Task: estimate the r2SCAN+rVV10 result for AlInAs2 (100) (P-4m2) [zincblende (110)] covered by HfSe2 (0001) (P-3m1).
Answer: work of separation 0.233 J/m², closest atomic contact across the interface 3.33 Å and interface dipole 0.0529 eV

Q: What does r2SCAN+rVV10 give for AlN (11-20) (P6_3mc) covered by V (110) (Im-3m), lattice match 2?
A: The closest atomic contact across the interface is 1.98 Å and the interface dipole is 1.64 eV.

Task: estimate the r2SCAN+rVV10 result for KCl (100) (Fm-3m) covered by NbC (100) (Fm-3m).
Answer: closest atomic contact across the interface 3.10 Å and interface dipole 1.45 eV

Task: estimate the r2SCAN result for Ti4La3O12 (No. 167).
Answer: net magnetization 0.00 μ_B/atom

Q: What does r2SCAN+rVV10 give for MgBe2N2 (0001) (P-3m1) covered by Ga (100) (Cmce)?
A: The closest atomic contact across the interface is 2.17 Å and the interface dipole is 0.728 eV.

Q: What does r2SCAN+rVV10 give for the Co (0001)–monolayer WSi2N4 interface?
A: The unrelaxed separation energy per unit area is 0.467 J/m², the interlayer distance is 3.11 Å, the contact work function is 5.01 eV and the vacuum-level shift ΔE_vac upon sheet adsorption is -1.15 eV.

Q: What does r2SCAN+rVV10 give for Re(0001) on Ta-ended TaN(0001) (tungsten carbide structure)?
A: The work of separation is 6.16 J/m², the interfacial work of adhesion (bounded above by 2γ of the metal) is 6.16 J/m², the equilibrium wetting angle θ_eq is 22.9 ° and the interfacial distance is 2.35 Å.

Task: estimate the r2SCAN+rVV10 result for BaHCl (001) (P4/nmm) covered by Cu (111) (Fm-3m).
Answer: closest atomic contact across the interface 2.49 Å and interface dipole 0.969 eV

Q: What does r2SCAN+rVV10 with HSE06 band edges give for BaMoO4 (001) (I4_1/a) on top of CdS (110) (F-43m), lattice match 2?
A: The VBM of BaMoO4 relative to CdS is -2.05 eV and the CBM of BaMoO4 relative to CdS is 1.36 eV.

Task: estimate the r2SCAN+rVV10 with HSE06 band edges result for Pnma LaScO3(100) on Pnma LaRhO3(001).
Answer: VBM of LaScO3 relative to LaRhO3 -1.58 eV and CBM of LaScO3 relative to LaRhO3 2.11 eV

Task: estimate the r2SCAN+rVV10 with HSE06 band edges result for F-43m BN(100) on Fd-3m CoAl2O4(100).
Answer: VBM of BN relative to CoAl2O4 0.469 eV and CBM of BN relative to CoAl2O4 1.17 eV

Q: What does r2SCAN+rVV10 give for Mo(110) on TiO2(101) (anatase structure)?
A: The interfacial distance is 1.70 Å.